Computed values

We ran DFT-r2SCAN on La7Os4C9 (space group C2/m, monoclinic) and found that its plasma frequency is 1.24 eV, its rms Fermi velocity is 1.85 ×10⁵ m/s, its resistivity times mean free path is 62.9 ×10⁻¹⁶ Ω m², its lowest plasma frequency is 1.11 eV, its highest plasma frequency is 1.41 eV and its resistivity times mean free path along best axis is 47.3 ×10⁻¹⁶ Ω m².